Calculated properties

(101) face of alpha-cristobalite (SiO2) bearing 4.9 silicon-bonded CH3 groups per square nanometer, surface C atom (bonded to 3 H, and to F of the adsorbate; 1.1 Å above the adsorbate-free surface's top heavy atom) beside reacted ClF3 (split into ClF (with no bond to the surface), CH3F (with CH3 from the slab, with no bond to the surface) and F (on Si)), at a coverage of 0.61/nm²
functional: r2SCAN+rVV10
remark: other products may be lower
carbon–hydrogen bond length: 1.09 Å
interatomic distance of the C-F bond (substrate to adsorbate): 1.39 Å

Si(100)-(2×1), with one Cl on each dimer atom, C atom (in CH3; bonded to 3 H, and to Si of the surface) of reacted AlMe2Cl (split into CH3AlCl2 (with Cl from the slab, with no bond to the surface) and CH3 (on Si)), coverage 0.85 per nm²
functional: r2SCAN+rVV10
remark: other products may be lower
carbon–hydrogen bond length: 1.09 Å
length of the C-Si bond to the substrate: 1.89 Å
height above the topmost non-hydrogen atom of the adsorbate-free surface: -0.1 Å

uncovered (111) face of CoSi2 with a terminal silicon–cobalt–silicon trilayer, C atom (in C2H5Zn; bonded to 2 H, C and Zn) of reacted ZnEt2 (split into C2H5Zn (on Co and Si) and C2H5 (on Si)), at a coverage of 0.91/nm²
functional: r2SCAN+rVV10
remark: other products may be lower
carbon–hydrogen bond length: 1.09 Å
r(C-C): 1.52 Å
carbon–zinc bond length: 1.98 Å
height above the topmost non-hydrogen atom of the adsorbate-free surface: 3.2 Å

adsorbate-free Mo(110), C atom (bonded to H, 2 C and Hf; C-C 1.42 to 1.47 Å, C-Hf 2.47 Å) of intact adsorbed HfCp2Me2, at a coverage of 0.89/nm²
functional: r2SCAN+rVV10
remark: partly dissociated, with a bond stretched by over 18%; at best metastable, as a reacted form is lower
carbon–hydrogen bond length: 1.09 Å
height above the topmost non-hydrogen atom of the adsorbate-free surface: 3.4 Å

Ir(111), with a quarter layer of O in fcc hollows (2×2), C atom (bonded to 3 H and C; one of 2 alike) of intact adsorbed acetone, coverage 0.98 per nm²
functional: r2SCAN+rVV10
carbon–hydrogen bond length: 1.09 Å
r(C-C): 1.48 Å
height above the topmost non-hydrogen atom of the adsorbate-free surface: 2.1 Å

bare Ru(0001), C atom (in C6H18HfN3; bonded to 3 H and N; C-N 1.45 Å; one of 5 alike) of the adsorbed product of the step Hf(NMe2)4 → Hf(NMe2)3* + NMe2*, coverage 0.99 per nm²
functional: r2SCAN+rVV10
remark: the product may have lower forms
carbon–hydrogen bond length: 1.10 Å
height above the topmost non-hydrogen atom of the adsorbate-free surface: 5.2 Å

hydroxylated α-Al2O3(0001) slab carrying 15.3 bridging OH groups per square nanometer of surface, C atom (in C10H14IrO4; bonded to H and 2 C; C-C 1.40 Å) of the adsorbed product of the step O-H* + Ir(acac)3 → O-Ir(acac)2* + Hacac, at a coverage of 0.73/nm²
functional: r2SCAN+rVV10
remark: the product may have lower forms
carbon–hydrogen bond length: 1.08 Å
height above the topmost non-hydrogen atom of the adsorbate-free surface: 3.2 Å

hydroxylated (-111) surface of monoclinic HfO2 with 2.3 terminal and 2.3 bridging OH groups per nm², C atom (bonded to 2 H, C and Ga; one of 2 alike) of intact adsorbed GaEt3, at a coverage of 0.76/nm²
functional: r2SCAN+rVV10
carbon–hydrogen bond length: 1.10 Å
r(C-C): 1.53 Å
carbon–gallium bond length: 1.99 Å
height above the topmost non-hydrogen atom of the adsorbate-free surface: 2.7 Å